First-principles data

Task: estimate the LDA on r²SCAN+rVV10 geometries result for a free-standing HfO2 slab (parent phase: monoclinic P21/c, orientation: (111), cation layers: 6) (bare, 1 La_Hf + 1 H_i per 49 Å² cell, dopants in the second cation layer) (remark: the same calculation in r2SCAN+rVV10 missed its lab check).
Answer: relative energy of La at this site vs. the film center (negative if more stable here) -0.905 eV per La

Q: What does r2SCAN give for an O atom (bonded to 1 In and 3 Ga; to 3 Ga without the defect; 2.74 Å from the defect) at interstitial H (charge -1; as H on metal; nearest metals Ga at 1.5 Å, Ga at 2.7 Å, Ga at 2.8 Å, Ga at 2.9 Å and Ga at 3.1 Å) in indium gallium oxide (amorphous, 1 In per 5 Ga) (remark: such values missed their lab check; a learned potential made the glass; usually not the lowest form at this charge)?
A: The ¹⁷O quadrupole coupling constant (C_Q) is 2.95 MHz and the EFG asymmetry parameter η is 0.35.

Task: estimate the transition-state theory on HSE06-D3(BJ)//r²SCAN+rVV10 with a CCSD(T) cluster correction result for the reaction O-Si(OEt)3* + H2O2 → O-Si(OEt)2(OOH)* + EtOH (co-reactant's ligand exchange; following O-H* + Si(OEt)4 → O-Si(OEt)3* + EtOH; the grafted Si is bonded to one O of the surface) on (101) surface of α-cristobalite SiO2 with 4.9 Q³ silanols per nm² (periodic cell with a 1.63 nm² cross section) (remark: r2SCAN+rVV10 missed its lab check on barriers; a lower path may exist; this method's largest rise lies between other states).
Answer: decadic logarithm of the unimolecular rate constant (s⁻¹) for reaction of the adsorbed complex at 300 °C 1.5 and decadic logarithm of the unimolecular rate constant (s⁻¹) for reaction of the adsorbed complex at 400 °C 3.1

Task: estimate the PBE0-D3(BJ)/SMD//B3LYP-D4 result for the breaking of the Sc-O bond in a cluster model of Sc2O3, ScF2(H2O)-OSc(OH)2(H2O), on reaction with HF in the aqueous phase (3 additional explicit water molecules, 1 M etchant, pathway in which the metal first binds the incoming group) (remark: this method missed its lab check; the metal has fewer neighbors than in many solids, so may react far more easily than its film; the metal may hold too few waters; ωB97M-V's barriers on metals are below measured ones; forms with a further bridge, which can be much lower, were left out).
Answer: free energy of activation ΔG_act (25 °C, max. rise from reactants or any prior minimum) 35.8 kJ mol⁻¹ and log10(k_Eyring/s⁻¹) per bond at 25 °C with 1 mol/L etchant 6.5